{"formula": "GaAl3N2P2", "sg": "Pm", "case": "+4.5% uniaxial strain along [001]", "xc": "MACE-MPA-0 (machine-learned potential)", "strain energy [meV per atom]": 12.33, "σ_uniaxial (tensile > 0) [GPa]": 5.780}